Calculated properties

Si- and Ti-codoped o-HfO₂ (Pca2₁), Si at 3.12% and Ti at 3.12% of the cation sublattice, unstressed, one Hf₃₀SiTiO₆₄ SQS, +P to −P along the lowest unconstrained path located, 32 f.u. switched
functional: HSE06 on r²SCAN+rVV10 geometries
computed band gap (at the transition state): 5.05 eV